Simulation summary

According to GGA-PBEsol, the band of the umbrella of SiH3 bonded to Si (one mode per cell) at the reacting site before the step SiH3* → SiH* + H2(g) (at two bonded surface atoms (Si-SiH3 and Si-H)) on otherwise H-terminated Si(110) (1.3 nm² surface cell) (remark: not checked against measurements) has an out-of-plane IR intensity per cell of 81 km/mol.
At the rev-vdW-DF2 level, the band of the Si-O stretch of O bonded to Ga and Si (one mode per cell) at the reacting site after the step O-H* + GaMe3 → O-GaMe2* + CH4 on hydroxylated α-cristobalite SiO$_2$(101) (single silanols, 4.9 OH/nm²) (1.6 nm² surface cell) (remark: not checked against measurements; the product may have lower forms) shows an out-of-plane IR intensity per cell of 160 km/mol.